Task: estimate the r²SCAN+D3(BJ) result for SrTl in Pm-3m, No. 221 (in the SrHg lattice).
Answer: N(E) within ~0.2 eV of EF 0.485 states/eV per atom and ⟨vF⟩ 8.894 10⁵ m/s